Computed values

PBEsol run on MgCdZn2Se4 (space group P3m1) (remark: doubtful) finished: hole mass (harmonic mean over directions) = 0.420 m_e
HSE06@PBE run on Cd2AlNbS6 (space group R3), +1.5% biaxial strain in the (11-20) plane finished: computed band gap = 2.09 eV
PBE run on bcc iridium finished: density = 21.14 g/cm³, mean distance to the nearest neighbour = 2.697 Å, lattice constant a = 3.114 Å, shortest distance from Ir to another atom = 2.697 Å [observed: Ir (fcc, Fm-3m): density 22.4 g/cm³ (293 K)]
PBE run on CdMnTe2 (space group P4/mmm) (remark: not the ground state) finished: energy relative to the R3m structure = 131.8 meV/atom, Poisson's ratio (Hill average) = 0.295, longitudinal speed of sound in a polycrystal = 3.501 km/s, transverse speed of sound in a polycrystal = 1.888 km/s, elastic Debye temperature = 209.8 K